First-principles data

When Ca3AsSb (Pmm2, #25) is calculated with vdW-DF-cx (remark: doubtful), the hole mass (harmonic mean over directions) is 0.653 m_e.